Compound & Symmetry & Case & Functional & Calculated bandgap energy [eV] \\
\hline
IrLaGe$_{2}$(001) slab & Cmcm & film 8.7 angstroms in thickness & HISS & 0.00 \\